compound	system	theory	remark	orders of magnitude in uptake-rate ratio, oxidized TiN over SiO2, at 150 °C	orders of magnitude in uptake-rate ratio, oxidized TiN over SiO2, at 250 °C
TiN(111) bearing a full monolayer of O on the next N sites, one third of them capped with H, vs. amorphous SiO2 at 4.1 OH/nm²	initial uptake of HfCl4 after the inhibitor bis(dimethylamino)dimethylsilane (100 Pa; a full layer wherever it stays), precursor at 10 Pa	transition-state theory on rev-vdW-DF2//r²SCAN+rVV10 (no better than guessing on published processes)	this method missed its lab check on sticking probabilities; first steps on ideal surfaces, not a film's selectivity; one patch of a glass that a learned potential made; the slab has a lower form; this approach missed its lab check on selectivity; uptake on SiO2 is rough; uptake on oxidised TiN is rough	1.6	2.2